Calculated properties

At the PBEsol+D3(BJ) level, Al$_{3}$B$_{5}$N$_{8}$ (Cm) shows an electron effective mass of 0.40 m₀.

At the GFN1-xTB (tight binding) level, ordered W$_{0.75}$Mo$_{0.25}$Se$_{2}$ (P$\bar{6}$m2) (remark: doubtful) shows an electron effective mass of 0.93 m₀.

At the r2SCAN level, ordered Al$_{0.2}$Ga$_{0.8}$As (I$\bar{4}$) shows an electron effective mass of 0.07 m₀.

At the LDA level, InAl$_{2}$B$_{2}$N$_{5}$ (R3m) shows an electron effective mass of 0.52 m₀.

According to PBEsol, Ca$_{5}$CdO$_{6}$ (Cm) (uniaxially strained by -0.75% along [100]) has an electron effective mass of 0.42 m₀.

At the PBE level, TiSiO$_{4}$ (titanium orthosilicate) (I4$_{1}$md) (-0.75% (100) biaxial strain) shows an electron effective mass of 1.94 m₀.

According to PBE+D3(BJ), ordered In$_{0.5}$Ga$_{0.25}$Al$_{0.25}$As$_{0.5}$P$_{0.5}$ (Pmm2) ([100], [010] shear strain component = +1.5%) has an electron effective mass of 0.09 m₀.

According to vdW-DF-cx, Pb$_{2}$SbTaO$_{6}$ (Pmm2) has an electron effective mass of 0.45 m₀.

At the PW91 level, YInN$_{2}$ (P$\bar{3}$m1) shows an electron effective mass of 0.31 m₀.

At the r2SCAN level, ordered Hf$_{0.25}$Zr$_{0.75}$O$_{2}$ (Cmmm) (remark: doubtful) shows an electron effective mass of 0.86 m₀.

At the r2SCAN level, Li5PS4Cl2 (Amm2) (+1% biaxial strain in the (001) plane) shows an electron effective mass of 1.20 m₀.

According to LDA, SnPbO2 (P4/nmm) has an electron effective mass of 0.26 m₀.

At the r2SCAN level, ordered Mg$_{0.5}$Zn$_{0.5}$SiAs$_{2}$ (I$\bar{4}$) (uniaxially strained by -3.6% along [110], zero transverse strain) shows an electron effective mass of 0.29 m₀.

According to PBE+D3(BJ), Ge3Si3N8 (P-6) (+3% uniaxial strain along [0001], other dimensions held) has an electron effective mass of 0.39 m₀.

At the revTPSS level, La3Y3TaNbSe14 (P1) (remark: doubtful) shows an electron effective mass of 1.28 m₀.

At the rSCAN level, Sr3WO6 (R-3) (on the lattice of Ca3WO6) shows an electron effective mass of 1.30 m₀.

At the r2SCAN level, ordered Sr$_{0.5}$Ba$_{0.5}$TiO$_{3}$ (Amm2) shows an electron effective mass of 0.72 m₀.

According to LDA, ordered PbTi$_{0.5}$Zr$_{0.5}$O$_{3}$ (P4/mmm) (4.5 GPa) (remark: doubtful) has an electron effective mass of 0.72 m₀.

According to PBEsol, ordered Al$_{0.5}$Ga$_{0.5}$As (P3m1) has an electron effective mass of 0.07 m₀.

According to LDA, InGa2AlP4 (Pm) (-1% uniaxial strain along [001]) (remark: doubtful) has an electron effective mass of 0.16 m₀.

According to mBJ, ZnSiN$_{2}$ (zinc silicon nitride) (R3m) has an electron effective mass of 0.28 m₀.

At the PBE level, ordered Na$_{0.5}$Li$_{0.5}$LaSe$_{2}$ (P4/mmm) shows an electron effective mass of 0.44 m₀.

According to PBEsol+D3(BJ), ordered GaTe$_{0.25}$Se$_{0.75}$ (P3m1) has an electron effective mass of 0.08 m₀.

According to PBEsol, KO3Br (R3m) has an electron effective mass of 0.85 m₀.

At the LDA level, ordered ZnS$_{0.2}$Se$_{0.4}$Te$_{0.4}$ (Imm2) shows an electron effective mass of 0.08 m₀.

According to rev-vdW-DF2, Sn3SeO6 (P-1) has an electron effective mass of 0.67 m₀.

At the r2SCAN level, ordered CdIn$_{0.5}$Al$_{1.5}$O$_{4}$ (Cm) shows an electron effective mass of 0.31 m₀.

According to PBEsol, GeSn$_{2}$N$_{4}$ (P2$_{1}$/m) has an electron effective mass of 0.13 m₀.

In the lab, unstrained CdF2 (Fm-3m) shows an electron mass of 0.4 m_e. At the PBE level, CdF2 (P42/mnm) (-2.4% biaxial strain in the (001) plane) shows an electron effective mass of 0.42 m₀.

According to PBE, ordered BeTe$_{0.5}$S$_{0.5}$ (P$\bar{4}$m2) has an electron effective mass of 0.35 m₀.

At the PBEsol level, PbTa2O6 (Pnma) (+1.6% uniaxial strain along [001]) shows an electron effective mass of 1.09 m₀.

According to PBE+D3(BJ), a nanosheet of ordered InTe$_{0.25}$Se$_{0.625}$S$_{0.125}$ (-3% in-plane uniaxial strain perpendicular to the shortest lattice vector) has an electron effective mass of 0.19 m₀.